First-principles data

- tetragonal Sr<sub>5</sub>Ge<sub>2</sub>Si [#140]: r²SCAN electric field gradient V<sub>zz</sub> at Ge 11.1 ×10²¹ V/m², electric field gradient asymmetry η at the germanium nucleus 0.13, Ge quadrupolar coupling magnitude 52.4 MHz, maximum germanium nuclear quadrupole resonance (NQR) frequency 8.72 MHz, electric field gradient V<sub>zz</sub> at Si -0.40 ×10²¹ V/m², electric field gradient asymmetry η at the silicon nucleus 0.00